Computed values

chalcopyrite cadmium tin arsenide was studied in AM05, where its computed HOMO-LUMO gap equals 0.018 eV.
A slab cut parallel to the (101) plane of Nb2Pt (t ≈ 12 Å, outermost Nb atoms replaced with Ta) was studied in DFT (r2SCAN), where its workfunction equals 4.52 eV.